First-principles data

GW (G0W0 from r2SCAN) predicts that Sr$_3$DyRhO$_6$ [#167] (remark: 4f levels left out) has a calculated min. direct gap of 4.29 eV, a quasiparticle residue at the top of the valence band of 0.75 and a spectral weight of the quasiparticle peak at the CBM of 0.77.
GW (G0W0 from r2SCAN) gives MgB4 [Pnma] a calculated min. direct gap of 1.21 eV, a quasiparticle residue at the top of the valence band of 0.79 and a spectral weight of the quasiparticle peak at the CBM of 0.79.
DFT-HSE06 predicts that Co$_7$Sb$_2$O$_{12}$ [#5] has a calculated min. direct gap of 2.15 eV and a calculated E$_g$^SOC of 2.14 eV.
DFT-r2SCAN gives SrAlOsO$_5$ [#15] a calculated min. direct gap of 1.41 eV and a calculated E$_g$^SOC of 0.96 eV.
DFT-HSE06 predicts that BaLa$_2$MnS$_5$ [#140] has a calculated min. direct gap of 2.33 eV.
DFT-HSE06 gives Ca2PbHfO6 [P21/c] a calculated min. direct gap of 4.13 eV, a calculated E$_g$^SOC of 3.89 eV and a calculated direct band gap with SOC of 4.15 eV.
DFT-HSE06 predicts that CsRbMnBr$_4$ [#11] has a calculated min. direct gap of 4.68 eV.
DFT-HSE06 predicts that Rb$_2$PuI$_4$Cl$_2$ [#2] has a calculated min. direct gap of 1.51 eV.